| Formula | Case | Functional | Remark | Segregation energy from an interstitial site in bulk NiAl (negative if bound) [eV] |
|---|---|---|---|---|
| interstitial C at the Σ7 (321)[-111] symmetric tilt grain boundary in CsCl-type NiAl | most stable interstitial site, solute coverage of 1 atom per 0.92 nm² | r2SCAN | not checked against measurements | -1.83 |